| Compound | Case | Functional | Remark | Result |
|---|---|---|---|---|
| amorphous SiO2 with 4.1 OH per nm² | C atom (in a molecule with no bond to the surface; bonded to 3 H and C) of intact adsorbed BuOH, coverage 0.69 per nm² | HSE06 ΔSCF on r2SCAN+rVV10 geometries | not checked against measurements; one small patch, and a learned potential made the glass; the surface is metastable, as it has a lower form | core-level C 1s binding-energy shift (relative to C bonded to 3 H and C in gaseous BuOH) -0.99 eV |
| pristine molybdenum (110) substrate | C atom (in C2H5; bonded to 3 H and C, and to Mo of the surface) of reacted GaEt3 (split into C4H10Ga (on Mo) and C2H5 (on Mo)), adsorbate coverage of 0.89 per nm² | RPBE ΔSCF on r2SCAN+rVV10 geometries | not checked against measurements; other products may be lower | core-level C 1s binding-energy shift (relative to C bonded to 3 H and C in gaseous GaEt3, after adding the adsorbate-free surface's work function) -0.79 eV |
| Ru(0001) fully covered with fcc-site H | C atom (in CHF2; bonded to H and 2 F, and to Ru of the surface) of reacted CF2 (turned into CHF2 (with H from the slab, on Ru)), adsorbate coverage of 0.99 per nm² | r2SCAN ΔSCF on r2SCAN+rVV10 geometries | not checked against measurements; other products may be lower | core-level C 1s binding-energy shift (relative to C bonded to 2 F in gaseous CF2, after adding the adsorbate-free surface's work function) -6.09 eV; initial-state part of the C 1s shift (relative to C bonded to 2 F in gaseous CF2, after adding the adsorbate-free surface's work function) -1.22 eV; final-state (screening) part of the C 1s shift (relative to C bonded to 2 F in gaseous CF2, after adding the adsorbate-free surface's work function) -4.87 eV |
| hydroxylated monoclinic HfO2(-111) surface (2.3 terminal OH/nm², 2.3 bridging OH/nm²) | C atom (in C3H7Cl2Si; bonded to 2 H and 2 C) of reacted Si(nPr)Cl3 (split into C3H7Cl2Si (on Hf and O) and Cl (on Hf)), adsorbate coverage of 0.76 per nm² | HSE06 ΔSCF on r2SCAN+rVV10 geometries | not checked against measurements; other products may be lower | core-level C 1s binding-energy shift (relative to C bonded to 2 H and 2 C in gaseous Si(nPr)Cl3) -1.48 eV |
| bare Si(100) slab with p(2×2) dimer buckling | C atom (bonded to 3 H and Si; one of 3 alike) of intact adsorbed SiMe3Cl, adsorbate coverage of 0.85 per nm² | PBEsol ΔSCF on r2SCAN+rVV10 geometries | not checked against measurements; at best metastable, as a reacted form is lower | core-level C 1s binding-energy shift (relative to C bonded to 3 H and Si in gaseous SiMe3Cl) -0.36 eV |